Simulation summary

- Ca6SnPbO2 (Fm-3m): revPBE (remark: doubtful: it includes the strain energy of another functional's geometry) mixing enthalpy with respect to Pm3̄m Ca₃PbO and Pm3̄m Ca₃SnO 0.485 meV/atom